Task: estimate the HSE result for Cs₂PdAuO₄(010) surface in Amm2 (13.0 Å film).
Answer: computed energy gap 0.0 eV

Task: estimate the AM05 result for a hafnium substitutional on iron in L12 Fe₃Pt in Pm3̄m (1 in 24) (remark: doubtful: the cells may differ in a second way, such as a distortion that only some of them made, so their differences needn't come from the stated change).
Answer: density of states within about 0.4 eV of the Fermi energy 1.055 states/eV per atom, DOS spin polarization near E_F -52.61 %, net spin magnetization integrated over the cell 64.31 μ_B and largest local spin magnetic moment μ_spin 2.932 μ_B

Task: estimate the r2SCAN+D3(BJ) result for a neutral tellurium-on-antimony antisite (site 2 of 4) in Sb₆STe₈ in Cm (30-atom cell).
Answer: mean outward relaxation of the nearest neighbours around the defect 0.050 Å and largest atomic shift in the host crystal 0.289 Å

Q: What does DFT-LDA give for MgZrAuAg in F4̄3m?
A: The density of states within about 0.4 eV of the Fermi energy is 0.492 states/eV per atom.

Q: What does MACE-MPA-0 (machine-learned potential) give for Li₆LaCeBi₄ in C2/m?
A: The transverse sound velocity v_t of the polycrystalline aggregate is 2.037 km/s and the θ_D^el is 231.9 K.

Task: estimate the r²SCAN result for Y₃Ag₂Al₇ in R3̄m.
Answer: enthalpy of formation -0.5 eV/atom

Q: What does HSE give for the neutral vanadium vacancy in Ta₂VO₆ in C2/m (36-atom cell) (remark: doubtful: two programs disagree under PBEsol)?
A: The computed largest energy gap near the Fermi level is 1.934 eV and the net spin magnetization integrated over the cell is 7 μ_B.

Task: estimate the BEEF-vdW result for the neutral copper vacancy in SrCu₂SnSb₂ in P3̄m1 (24-atom cell, from the pure elements) (remark: doubtful: it includes the strain energy of another functional's geometry).
Answer: E_f 0.0 eV

Task: estimate the MACE-MPA-0 (machine-learned potential) result for Y₃Rh₂Au₃ in P6̄2m.
Answer: bulk modulus K 96 GPa

Q: What does r²SCAN give for Pb₂CGe(112̄0) surface in R3m (4.0 Å film)?
A: The conduction band minimum below the vacuum level is 4.0 eV.

Q: What does GGA-PBEsol give for Hf₃NiGe₂ in Pnma?
A: The density of states within about 0.4 eV of the Fermi energy is 0.587 states/eV per atom, the Hill shear modulus is 77.16 GPa, the Hill Young's modulus E_H is 197.3 GPa, the Poisson's ratio (Hill) is 0.279, the longitudinal sound velocity v_l (polycrystalline) is 4.609 km/s and the transverse sound velocity v_t of the polycrystalline aggregate is 2.554 km/s.

Task: estimate the HSE result for a selenium substitutional on arsenic in chalcopyrite BeGeAs₂ (1 in 20) (remark: doubtful: it includes the strain energy of another functional's geometry).
Answer: substitution energy 0.9 eV

Q: What does HISS give for the (100) surface of BaZn2InSn in P4/nmm (9.3 Å film)?
A: The electron work function is 3.6 eV.

Q: What does GGA-PBEsol give for the (11-20) surface of ScTaN2 in P63/mmc (6.1 Å film)?
A: The density of states within about 0.2 eV of the Fermi energy is 0.316 states/eV per atom.

Task: estimate the r²SCAN result for a tin substitutional on silicon in ordered Ge₀.₇₅Si₀.₂₅C in Pm (1 in 4).
Answer: a-axis lattice constant 4.638 Å, lattice parameter b 2.876 Å, c-axis lattice parameter 7.622 Å, average nearest-neighbor distance at the doped site 2.246 Å and ΔV/V (per-atom volumes) 4.053 %

Task: estimate the GGA-PBEsol result for a (111)-cut slab of TiRh₃ (about 13 Å thick).
Answer: electron work function 4.8 eV

Task: estimate the v2-sregTM result for a phosphorus substitutional on nitrogen (site 4 of 6) in TiTa₃W₂N₆ in P3m1 (16.7% P).
Answer: density of states within about 0.4 eV of the Fermi energy 0.359 states/eV per atom, DOS spin polarization near E_F -10.04 %, net spin magnetization integrated over the cell 0.527 μ_B and largest local spin magnetic moment μ_spin 0.340 μ_B

Task: estimate the HSE result for Ru₂CoNi₃(112̄0) surface in P3m1 (3.9 Å film) (remark: doubtful).
Answer: electron work function 4.1 eV

Task: estimate the HSE result for the neutral nitrogen vacancy (next to 1 In, 3 Sc and 2 Y) in Y₂Sc₃InN₆ in P2/m (24-atom cell, from the pure elements) (remark: doubtful: it includes the strain energy of another functional's geometry).
Answer: E_f 3.1 eV

Task: estimate the DFT-LDA result for BaRuO₃ in P6₃mc.
Answer: density of states within about 0.4 eV of the Fermi energy 0.590 states/eV per atom

Q: What does r²SCAN give for the neutral tin vacancy in Ba₂SnTe₃ in P3̄m1 (24-atom cell)?
A: The mean outward relaxation of the nearest neighbours around the defect is 0.067 Å and the largest atomic shift in the host crystal is 0.148 Å.

Task: estimate the HSE result for Pt₂CuZn(112̄0) surface in R3̄m (8.3 Å film).
Answer: electron work function 4.8 eV

Task: estimate the r²SCAN result for LaPt₂SnP(110) surface in P4/nmm (6.7 Å film) (remark: doubtful).
Answer: density of states within about 0.2 eV of the Fermi energy 0.453 states/eV per atom

Q: What does r2SCAN+SOC give for Ge substituting for Ga in Mo2Ga2C in P63/mmc (1 in 16) (remark: doubtful: it includes the strain energy of another functional's geometry)?
A: The substitution energy is 0.1 eV.